First-principles data

When FeSi-type AlPd is calculated with r²SCAN, from the optical spectrum, the free-carrier plasma frequency ω<sub>p</sub> is 4.24 eV.

When ScAuBeS<sub>3</sub> in No. 156 (temperature: 300) is calculated with Boltzmann equation in PBEsol, the average lattice thermal conductivity at 300 K from the Boltzmann transport equation (PBEsol) is 6.53 W/(m K).

When SrHf3Sn5 in P6/mmm is calculated with DFT-r2SCAN, the frequency of the highest optical mode at q = 0 neglecting LO–TO splitting is 211 cm⁻¹, the frequency of the lowest-lying optical mode is 44 cm⁻¹ and the ν(Sr) for oscillation in unison with its own images is 63 cm⁻¹.

We ran Boltzmann equation in PET-MAD, on a structure that the potential relaxed and DFT didn't on Ba2SrI4Cl2 in Pm (temperature: 300) and found that its off-diagonal fraction κ<sub>OD</sub>/κ<sub>L</sub> at 300 K (phonon Boltzmann transport, MLFF) is 31 %, its relative contribution of four-phonon processes to the scattering of heat-carrying modes at 300 K, from the Boltzmann transport equation with a machine-learned potential is 12 % and its mean free path above which phonons carry half of the heat at 300 K (Boltzmann transport, machine-learned potential) is 7.1 nm.

When TbK<sub>3</sub>Cl<sub>6</sub> in No. 146 is calculated with DFT-r2SCAN, the E<sub>form</sub> is -2.4 eV per atom.

When PbMgDy in No. 139 is calculated with PET-OMat, Reuss's bound at 300 K (on a structure that the potential relaxed and DFT didn't), the MLIP-predicted bulk modulus (Reuss average) at 300 K is 53 GPa.

When UNd<sub>2</sub>O<sub>6</sub> in No. 71 is calculated with DFT-HSE06 (remark: 4f levels left out), the calculated band gap is 3.1 eV.

We ran r²SCAN+rVV10 on Ba4N2IBr in R-3m and found that its calculated direct band gap is 1.24 eV.

When NiSr<sub>2</sub>LiN<sub>2</sub> in No. 47 is calculated with DFT-PBEsol, the resistivity ρ at 300 K is 5 micro-ohm cm.

We ran r²SCAN+rVV10 on Ti<sub>2</sub>TmNaO<sub>6</sub> in No. 31 and found that its E<sub>form</sub> is -3.4 eV per atom.

We ran r²SCAN+rVV10 on KMg3Pt2 in P6/mmm and found that its average volume per atom is 23 Å³/atom.

When PtKCs in No. 194 is calculated with r²SCAN+rVV10, the E<sub>form</sub> is 0.0 eV per atom.

When LaY3 in Cmcm is calculated with DFT-PBEsol, the total magnetic moment per atom is 0.0 Bohr magnetons per atom.

When BaAl3Ge in I4mm is calculated with DFT-r2SCAN, the total magnetic moment per atom is 0.0 Bohr magnetons per atom.

We ran r²SCAN+rVV10 on sodium trifluoroberyllate in No. 15 (remark: without LO-TO splitting) and found that its maximum zone-center phonon frequency (no LO-TO splitting) is 978 cm⁻¹.

We ran DFT-r2SCAN on ordered Hf<sub>0.25</sub>Zr<sub>0.75</sub>Fe<sub>2</sub> in No. 160 and found that its rms group velocity of electrons at the Fermi energy is 3.31 10⁵ m/s and its ω<sub>p</sub>↑² − ω<sub>p</sub>↓² (↑ majority spin, ↓ minority spin) is -0.1 eV².

We ran r²SCAN+rVV10 on V<sub>2</sub>PdS<sub>6</sub> in No. 12 and found that its maximum plasma frequency is 3.42 eV and its ω<sub>p</sub>,max/ω<sub>p</sub>,mid is 3.0.

We ran r²SCAN, of the electrons alone, at long wavelengths on Pr<sub>6</sub>O<sub>8</sub>Se in No. 162 and found that its optical index n is 2.165 and its birefringence is 0.030.

We ran r²SCAN+U on LiCo2AlO4 in Pmn21 and found that its max. atomic moment is 2.48 μ_B, its saturation magnetization is 0.00 T and its lowest energy among non-FM spin configurations, referenced to FM is -28 meV per magnetic atom.

When CaAgTeF in P4/nmm is calculated with r²SCAN+rVV10, the mass density is 5.98 g/cm^3, the energy relative to competing phases is 30 meV per atom and the cohesive energy is 4.28 eV per atom.

We ran DFT-HSE06 on SrLiP in No. 129 and found that its calculated band gap is 1.5 eV.

We ran DFT-PBEsol on BaPdC3 in P6/mmm and found that its mass density is 5.84 g/cm^3 and its D(E<sub>F</sub>) is 0.38 per eV per atom.

We ran DD-r²SCANH with spin-orbit coupling on BiSnCs<sub>2</sub>As in No. 12 and found that its smallest vertical gap relative to the band gap E<sub>g</sub>, both from DD-r2SCANH is 0.03 eV.

We ran DFT-PBEsol on Ru<sub>3</sub>TaC in No. 221 and found that its elastic shear modulus is 165 GPa and its elastic modulus (E) is 422 GPa.

We ran DFT-r2SCAN on Rb5Na7Lu4F24 in P2 (remark: without LO-TO splitting) and found that its maximum zone-center phonon frequency (no LO-TO splitting) is 487 cm⁻¹.

We ran DFT-r2SCAN on CdNaAsTe<sub>3</sub> in No. 160 and found that its total magnetic moment per atom is 0.0 Bohr magnetons per atom.

We ran DFT-r2SCAN on Sr4NiAu in P21/m and found that its max. atomic moment is 0.39 μ_B, its saturation magnetization is 0.00 T, its absolute value of the spin polarization at E<sub>F</sub> is 0.0 % and its lowest energy among non-FM spin configurations, referenced to FM is -11 meV per magnetic atom.

We ran DFT-HSE06 on MoLi<sub>6</sub>N<sub>4</sub> in No. 137 and found that its E<sub>form</sub> is -0.8 eV per atom.

When K<sub>2</sub>TeSe<sub>2</sub> in No. 71 is calculated with r²SCAN+rVV10, the average volume per atom is 30 Å³/atom.

When Li2PbMnF6 in R3 is calculated with r²SCAN+U, at 0 K, by one route, the spontaneous electric polarisation (P<sub>s</sub>) is 47.0 μC cm⁻².

We ran DFT-PBEsol on Al<sub>2</sub>Cu<sub>2</sub>Ba in No. 139 and found that its average volume per atom is 20 Å³/atom.

We ran the Wannier-Mott model (on r²SCAN's masses and permittivity) on SnAc<sub>2</sub>Cl<sub>2</sub> in No. 164 and found that its effective Bohr radius of the Mott-Wannier exciton is 19.3 Å and its excitonic binding energy E<sub>B</sub> from the Mott–Wannier model is 0.043 eV.